O_i in low-density a-InGaZnO4 (ρ = 5.53 g/cm³), at a site where it rests at charge 0 as a peroxide ion, with O bonded to Ga at 1.91 Å, Zn at 2.02 Å, and O bonded to Zn at 1.90 Å, In at 2.20 Å, Fermi level at the conduction band minimum, against ½O2
functional: HSE06 (relaxed in HSE06)
remark: a learned potential made the glass; not checked against measurements, and a related check on crystals missed; one site in one model
E_form, charge state 0: 1.12 eV
E_form, charge state -2: -1.39 eV

isolated neutral K–Se diatomic system, pair energy minus the sum of the isolated-atom energies, lowest state found
functional: scalar-relativistic CCSD(T)
remark: not checked against measurements
energy relative to the separated atoms at R = 1.5 Å: 16.71 eV
energy relative to the separated atoms at R = 1.6 Å: 11.70 eV
energy relative to the separated atoms at R = 1.8 Å: 5.066 eV
energy relative to the separated atoms at R = 2 Å: 1.401 eV
energy relative to the separated atoms at R = 2.2 Å: -0.565 eV
energy relative to the separated atoms at R = 2.4 Å: -1.548 eV

the (331)[1-10] symmetric tilt grain boundary in rutile SnO2
functional: DFT (PBEsol)
remark: from thin grains and few k-points, so it can be tenths of an eV off; the two grains' band edges are offset, which narrows the gap; a lower structure may exist
computed electronic band gap: 0.57 eV

C dangling bond back-bonded to three Si atoms near the interface of SiO2 on the polar faces of 4H-SiC (model 3), 0.7 Å into the 4H-SiC from interface 2, the C face, (000-1), of 4H-SiC against SiO2, total charge 0, reaction: C• + H2 → C-H + H
functional: HISS + transition-state theory with a kT/h prefactor
remark: one path at one site in one model; the same calculation in HSE06 missed its lab check
lg(kf/s⁻¹), ZPE-corrected, at 125 °C: 9.5
lg(kf/s⁻¹), ZPE-corrected, at 400 °C: 11.1
zero-point-corrected log10 of the reverse reaction rate in s⁻¹ at 125 °C: 9.6
zero-point-corrected log10 of the reverse reaction rate in s⁻¹ at 400 °C: 11.2

AlCl3I adsorbed on Al-terminated γ-TiAl(110)
functional: optB88-vdW//rev-vdW-DF2
remark: the same calculation in rev-vdW-DF2 missed its lab check; some starts fell apart, so it may be short-lived
E_f (vs. Al(s), HCl(g), HI(g), H2(g)): -6.27 eV

one Sb atom on free-standing monolayer 1T-PtSe2 with one Pt vacancy
functional: r2SCAN+rVV10
remark: this method missed its lab check; a much deeper state that heals the lattice may be missing; a lower state that displaces an atom of the sheet isn't counted
−ΔE_ads at the most stable site, relative to the free atom: 3.74 eV
energy of the Sb atom at its global minimum site, bulk Sb as reference: -0.95 eV
energy at the most stable site relative to an adatom on the pristine sheet: -2.70 eV

diamond-cubic Ge, substitutional S impurity, neutral point defects, number density 1·10²⁰ cm⁻³
functional: HSE06 (partly with r2SCAN force constants) + T-matrix and Boltzmann transport
remark: the same calculation in r2SCAN missed its lab check; rough, as its electronic state depends on the k-points; the force constants are rough
κph at 300 K for a 20 nm phonon-boundary scattering length: 6.88 W/(m K)
κph at 300 K for a 100 nm phonon-boundary scattering length: 12.6 W/(m K)
κph at 300 K for a 1000 nm phonon-boundary scattering length: 19.3 W/(m K)

adsorbed In cluster of size n = 4 on W(110), unreacted with the surface
functional: r2SCAN+rVV10
remark: this method missed its lab check
energy of the heaped or upright form less the flat-lying form: 1.15 eV

oxygen interstitial in an amorphous SiO2 capacitor stack with Pt(111) electrodes, at interface 1, 2.0 Å away from the last atomic plane of the electrode, 9.9×10¹³ cm⁻²
functional: hybrid DFT (HSE06)
remark: one site in one model; run without spin; only its sign was checked against measurements
ΔΦB,n (> 0 when the effective work function increases): 0.35 eV

C at the asymmetric 35.4° grain boundary (1 -4 1)/(-11 -4 5) (Σ27) in bcc Mo, minimum-energy arrangement found, solute density 6.33 atoms nm⁻²
functional: DFT (PBEsol)
remark: not checked against measurements; the solute changed the boundary's structure
segregation energy per solute, mean, from its most favourable site in bulk Mo (negative if bound): -2.19 eV

cubic LuRu in Pm-3m, #221, relaxed using the r2SCAN functional
functional: PBEsol + Boltzmann transport with a constant mean free path
remark: the same calculation in r2SCAN missed its lab check
Hall carrier density at 295 K from the absolute value of the average Hall coefficient: 5.45 ×10²² cm⁻³
Hall mobility per nanometre of carrier mean free path (T = 295 K): 1.74 cm²/(V s)

the gas-phase reaction BiH2(NiPr2) → BiH2(NHiPr) + propene
functional: CCSD(T)//PBE0-D3(BJ)
remark: not checked against measurements
reaction enthalpy ΔHr at T = 298 K: 61.3 kJ/mol

amorphous Al2O3 with 7.2 OH per nm², surface O atom (bonded to H and 2 Al; donating an H bond to O; 2.5 Å below the adsorbate-free surface's top heavy atom) beside reacted CF3COOH (split into C2F3O2 (on Al) and H (on O)), coverage 0.90 per nm²
functional: r2SCAN on r2SCAN+rVV10 geometries
remark: one small patch, and a learned potential made the glass; the surface is metastable, as it has a lower form; other products may be lower
initial-state Bader charge of O (no core hole): -1.56 e
final-state partial charge on O from Bader analysis, including the charge of the core hole: -0.91 e

W/o-ZrO2/W stack in short circuit ((001)-oriented Pca2_1 film, (110)-oriented metal), 6 cation planes thick, bcc W strained to fit the film, abrupt single-domain model, polarization counted from cubic fluorite, planes counted from the interface that the polarization points away from
functional: r2SCAN+rVV10
remark: not checked against measurements
polar cation–anion off-centring along the film normal in cation layer 2: 0.29 angstrom
polar cation–anion off-centring along the film normal in cation layer 3: 0.31 angstrom
polar cation–anion off-centring along the film normal in cation layer 4: 0.31 angstrom
polar cation–anion off-centring along the film normal in cation layer 5: 0.31 angstrom

gaseous CuF(vtms), name: fluoro(vinyltrimethylsilane)copper
functional: binary-encounter-Bethe (BEB) theory on Hartree-Fock orbitals with an ωB97M-V threshold
remark: not checked against measurements; its ionization threshold is unsure; Hartree-Fock's electronic state may differ from DFT's
total EI cross section (70 eV): 17.8 Å²
total EI cross section (100 eV): 18.2 Å²
total EI cross section (200 eV): 15.6 Å²
total EI cross section (500 eV): 9.94 Å²
total EI cross section (1000 eV): 6.26 Å²

pristine Co(0001), reaction Hf(NMe2)4 → Hf(NMe2)3* + NMe2* (Hf(NMe2)4 = tetrakis(dimethylamido)hafnium) at a full inhibitor layer of acetic acid (bound by AcOH → C2H3O2* + ½ H2; 6.8 per nm²), less one molecule per cell,, 1.47 nm² periodic slab model
functional: r2SCAN+rVV10
remark: not checked against measurements; the top may be a constrained point on the way into the layer
transition-state energy referenced to the reactants at infinite separation: -0.15 eV

a-SiO2 (4.1 OH/nm²), band of the bend of OH bonded to Si (the lower in wavenumber of 2 such; one mode per cell) at the reacting site before the step O-H* + O-Hf(C5H5)(NMe2)2* → (O)2Hf(C5H5)(NMe2)* + HNMe2 (earlier: HfCp(NMe2)3 binds at O-H and loses NMe2 as HNMe2), slab model with a cell area of 1.5 nm²
functional: rev-vdW-DF2
remark: not checked against measurements; one small patch, and a learned potential made the glass
IR intensity per cell with the field normal to the surface: 11 km/mol

S at the fcc Cu Σ13 (320)[001] symmetric tilt boundary, 0.69 nm² per solute atom
functional: DFT (r2SCAN)
remark: this method missed its lab check
segregation energy at the preferred site with respect to the substitutional position in bulk Cu (negative = exothermic): -0.88 eV

gas-phase dissociation SeMe(iPr)⁻ (in loosely held pieces) → Se(iPr)⁻ + CH3
functional: ωB97M-V//ωB97X-D3(BJ)
remark: not checked against measurements; the ion is at best metastable
0 K dissociation energy: 0.25 eV

a free-standing (-111) film of 5 cation layers cut from monoclinic (P21/c) Hf0.5Zr0.5O2, Hf and Zr in alternate planes, with 1 HCl taken up on each face per 44 Å² cell
functional: r2SCAN+rVV10
remark: not checked against measurements
mean Cl–cation distance for Cl atoms bonded to 1 cation at the surface: 2.59 angstrom
avg. Bader charge of surface Cl (1-fold cation-coordinated): -0.73 e
mean bond distance from surface O to its 3 nearest-neighbor cations: 2.12 angstrom
Bader partial charge averaged over surface oxygen atoms bridging 3 cations: -1.31 e
mean bond distance from surface O to its 4 nearest-neighbor cations: 2.18 angstrom
Bader partial charge averaged over surface oxygen atoms bridging 4 cations: -1.34 e

rock-salt MgO Σ17 (334)[1-10] symmetric tilt grain boundary
functional: DFT (r2SCAN)
remark: not checked against measurements
excess energy of the grain boundary per unit area: 2.310 J/m2
grain-boundary free volume per unit area: 0.40 angstrom

amorphous In-Ga-Zn oxide (In:Ga:Zn = 10:1:1), mean spectrum of 32 random O atoms, defect-free, 1 eV broadening, energy scale calibrated to ZnO's measured peak
functional: LAK with a full core hole on r2SCAN geometries
remark: such values missed their lab check; a learned potential made the glass
E_onset (O K-edge, σ = 0.25 Mb): 531.35 eV
O K-edge XAS centroid (528–548 eV): 538.29 eV
location of the 1st of 2 maxima in the O K-edge absorption cross-section: 533.3 eV
hν at the 2nd of 2 O K-edge absorption maxima: 538.2 eV

fluorine transfer to the surface (SiF4* → SiF3* + F*) on tetragonal MoSi2(112) with Si termination and an initial F adatom density of 14.5 nm⁻², periodic surface cell of 1.24 square nanometres
functional: optB88-vdW//rev-vdW-DF2
remark: not checked against measurements; the surface itself rearranges; the layer rearranges into a lower form than its reference; the layer rearranges into a higher form than its reference, and a lower one may exist; an adsorbed state may be short-lived; the layer has a lower arrangement that the search missed; may include a further rebuilding of the surface
ΔEr (each adsorbed species calculated separately): 1.02 eV

the gas-phase dissociative electron attachment e⁻ + CF3COOH → CF3CO2⁻ + H, parent molecule: trifluoroacetic acid
functional: r2SCAN-D4//ωB97X-D3(BJ)
remark: not checked against measurements
0 K thermochemical limit for the reaction: 0.33 eV

adsorbate-free β-Si3N4(10-10), C atom (in CH3Al; bonded to 3 H and Al) of reacted AlMe2Cl (split into CH3Al (on N), CH3 (on Si) and Cl (on Si)), adsorbed at a surface density of 0.76 × 10¹⁴ per cm²
functional: r2SCAN ΔSCF on r2SCAN+rVV10 geometries
remark: its lab check passed, but had no case like this; other products may be lower
binding energy Eb of the carbon 1s level with respect to the vacuum level of the surface without adsorbates (calibrated to one measured line): 289.58 eV

the gas-phase dissociative ionization e⁻ + SnH3(SH) → SnH2(SH)⁺ + H + 2 e⁻
functional: B2GP-PLYP-D3(BJ)//ωB97X-D3(BJ)
remark: not checked against measurements
0 K thermochemical limit for the reaction: 10.26 eV

Si2N2O in Cmc21, Ti on Si's site, charge -2, spin 1, about C1 symmetry, nucleus: O with 1 Si at 1.57 Å and 1 Ti at 1.91 Å, 1.91 Å from the atom with the most spin
functional: hybrid DFT (HSE06)
remark: this charge is never the stable one; the ground state is unsure
isotropic hyperfine parameter a for ¹⁷O: 4.72 MHz
¹⁷O anisotropic hfi parameter (A∥ − a)/2: 0.49 MHz
¹⁷O quadrupolar coupling constant CQ: -2.46 MHz
EFG asymmetry parameter η: 0.46
N↑ − N↓ in the atom's Voronoi cell: 0.035 electrons
site-projected net spin of s character (PAW sphere): -0.001 electrons

H2O adsorbed on amorphous HfO2 with 6.7 F per nm², coverage 0.84 per nm², intact
functional: ωB97M-V//r2SCAN+rVV10
remark: not checked against measurements; one small patch, and a learned potential made the glass; the surface is metastable, as it has a lower form; a bond of the surface opens
binding energy to the surface (negative if bound): -1.29 eV

amorphous 1:2:1 indium-gallium-zinc oxide, Zn atom (bonded to 4 O; 3.62 Å from the defect) at interstitial H (charge -1; as a hydroxyl; nearest metals Ga at 2.5 Å, Ga at 2.6 Å, Ga at 2.6 Å, In at 2.7 Å and Ga at 3.4 Å)
functional: LAK on r2SCAN geometries
remark: such values missed their lab check; a learned potential made the glass; metals trap two of the electrons, and in HSE06 such forms are almost never as stable as charge +1; includes a lasting rearrangement of the glass; the sign means little, as η is near 1
zinc-67 quadrupolar coupling C_Q: -19.8 MHz

peroxide-type STH defect (q = +2) in a-InGaZnO (In/Ga/Zn = 1/1/4)
functional: DD-PBE0
remark: a learned potential made the glass; not checked against measurements, and a related check on crystals missed
SD of ε(+2/0) over sites at the valence band top: 0.25 eV
s.d. across sites at the valence band maximum of the transition energy level ε(+2/0), with the VBM as the energy zero: 0.23 eV

the reaction SiH2Cl2(g) → 1/2 Si(s) + 1/2 SiCl4(g) + H2(g)
functional: optB88-vdW//rev-vdW-DF2
remark: not checked against measurements
reaction energy from total electronic energies: -0.08 eV
ΔG at 200 °C with each gas at 1 bar: -0.26 eV
ΔG at 300 °C with each gas at 1 bar: -0.29 eV
ΔG at 400 °C with each gas at 1 bar: -0.32 eV

isolated neutral N–Ir diatomic system, lowest electronic state found, head-on collision, vs. center-of-mass energy
functional: scalar-relativistic ωB97M-V
remark: not checked against measurements; lacks spin-orbit coupling, which matters here
closest-approach distance at 1 eV: 1.281 angstrom
closest-approach distance at 3 eV: 1.247 angstrom
closest-approach distance at 10 eV: 1.165 angstrom
closest-approach distance at 30 eV: 1.036 angstrom
closest-approach distance at 100 eV: 0.849 angstrom